Simulation summary

Compound & Space group & System & Theory & Gap between the layers (at 12.5% tensile strain) [Å] \\
\hline
SnS₂ & P-3m1, No. 164 & 1T, uniaxial stress, tensile along [10-10], other stress components fully relaxed & r2SCAN+rVV10 & 2.855 \\